| formula | space group | method | remark | magnetic moment [μ_B/atom] |
|---|---|---|---|---|
| Ba3InN3 | P63/m | r2SCAN | - | 0.00 |
| ZnGa2SnAs4 | I-42m, tetragonal | r2SCAN+rVV10 | - | 0.00 |
| NbVO5 | P4/n, tetragonal | r2SCAN+U | - | 0.00 |
| Mg2MnPd3Te3 | Imm2, orthorhombic | r2SCAN | the magnetic order is undecided | 0.00 |
| ordered LaSe0.75S0.25 | Pm-3m, cubic | r2SCAN+rVV10 | - | 0.00 |
| Co2BC | Amm2, orthorhombic | r2SCAN | - | 0.00 |
| MgSi2O5 | Ccc2 | r2SCAN | - | 0.00 |
| chalcopyrite CdSiSb2 | - | r2SCAN | - | 0.00 |
| Sr4Ru3O10 | Cmce, orthorhombic | r2SCAN | the magnetic order is undecided | 0.35 |
| Ba2Mg3SnSb3 | P-3m1, trigonal | r2SCAN | - | 0.00 |
| CoAl5Te3O18 | C2/m | r2SCAN | - | 0.00 |
| Ir2Pt4InSn | P4/mmm, tetragonal | PBEsol | - | 0.00 |
| Li2AcAlS4 | Ama2 | r2SCAN | - | 0.00 |
| Re2IrB6 | P-62m, hexagonal | r2SCAN | - | 0.00 |
| MoO3 | Cc, monoclinic | r2SCAN+U | - | 0.00 |
| Sc23VO32 | P4/mmm, tetragonal | r2SCAN | the magnetic order is undecided | 0.02 |